Computed values

Q: What does r²SCAN give for TaVRh6 (P4/mmm)?
A: The elastic constant (C11) is 528 GPa, the elastic constant (C12) is 121 GPa, the elastic constant (C13) is 203 GPa, the elastic constant (C33) is 441 GPa, the elastic constant (C44) is 205 GPa and the elastic constant (C66) is 122 GPa.

Q: What does r²SCAN give for VRu3P2 (Pmc21)?
A: The largest spin moment within a sphere is 1.40 μB, the mean spin splitting in the top 1 eV of filled states is 0.029 eV, the mean spin splitting in the bottom 1 eV of empty states is 0.034 eV, the largest spin polarisation of a current is 11 % and the best other order less best altermagnet is 12 meV per magnetic atom.

Task: estimate the r²SCAN result for Pd9AgBi2 (P4/mmm).
Answer: elastic constant (C11) 177 GPa, elastic constant (C12) 136 GPa, elastic constant (C13) 131 GPa, elastic constant (C33) 176 GPa, elastic constant (C44) 59.4 GPa and elastic constant (C66) 54.5 GPa

Q: What does r²SCAN+rVV10 give for TlSbCl4 (P21/c)?
A: The computed band gap is 3.41 eV.

Q: What does r²SCAN give for Ta2NiRh (P4mm)?
A: The interband ε2 (0.5 eV) is 66, the interband ε2 (0.75 eV) is 61, the interband ε2 (1 eV) is 39, the interband ε2 (1.25 eV) is 37, the interband ε2 (1.5 eV) is 28 and the interband ε2 (2 eV) is 26.

Task: estimate the r²SCAN result for BaSrIn6 (P-6m2).
Answer: unscreened plasma energy of free electrons 4.11 eV, least unscreened plasma energy over polarisations 3.49 eV, lowest plasmon 10.28 eV, plasmonic quality −ε1/ε2 at 633 nm 0.69, sunlight absorbed by an opaque piece 35 % and daylight through a 10 nm film 27 %

Task: estimate the r²SCAN result for Sr2NiPdN (P4/mmm).
Answer: resistivity times mean free path along worst axis 104 ×10⁻¹⁶ Ω m²

Q: What does r²SCAN+rVV10 give for lanthanum sulfide (P21/m)?
A: The electrons per atom (filled shells, La 5d) is 1.7, the electrons per atom (filled shells, La 4f) is 0.2, the band centre from the valence band top (filled shells, La 4f) is -1.30 eV, the electrons per atom (filled shells, S 3p) is 4.7 and the band centre from the valence band top (filled shells, S 3p) is -1.75 eV.